chromium segregated at the Ru(0001)∥Si-terminated 3C-SiC(111) coincidence interface, interfacial solute density of one atom per 0.76 nm², 4:3 surface cells in coincidence at 30°, SiC side strained by 1.4% and 1.4%
functional: r2SCAN
remark: not checked against measurements; an idealized interface, with no sites tried inside the SiC; includes a transfer of charge that parted faces wouldn't have
free-surface segregation energy from a substitutional site in bulk Ru (negative if bound) (solute on the SiC fracture surface): -0.08 eV

Mn at the coincidence interface of Ru(0001) with Ti(0001), one solute atom per 1.01 nm², matched at 16:13 surface cells, rotated by 13.9°, Ti strained by 2.2% and 2.2%
functional: r2SCAN
remark: not checked against measurements; an idealized interface, with no sites tried inside the Ti; the conductor would break within itself first
free-surface segregation energy from a substitutional site in bulk Ru (negative if bound) (solute on the Ti fracture surface): 0.41 eV

Au at the coincidence interface of Ru(0001) with O-terminated α-quartz SiO2(0001), one solute atom per 0.82 nm², matched at 13:4 surface cells, rotated by 13.9°, SiO2 strained by -0.9% and -0.9%
functional: r2SCAN
remark: not checked against measurements; an idealized interface, with no sites tried inside the SiO2; the fracture surfaces are metastable; the bare oxygen-rich face may have a lower form
free-surface segregation energy from a substitutional site in bulk Ru (negative if bound) (solute on the Ru fracture surface): -1.75 eV